Simulation summary

Q: What does PBEsol on HSE06 geometries give for Mo at the Hf position in monoclinic hafnium dioxide (charge -1, spin 3/2, about C1 symmetry, nucleus: Hf with 7 O at 2.05 to 2.26 Å, 3.38 Å from the atom with the most spin) (remark: hardly checked against measurements for such a metal; the isotropic part lacks core polarization)?
A: The ¹⁷⁷Hf isotropic hyperfine parameter a_iso is 5.67 MHz and the ¹⁷⁷Hf anisotropic hyperfine parameter b (A∥ = a + 2b) is -0.15 MHz.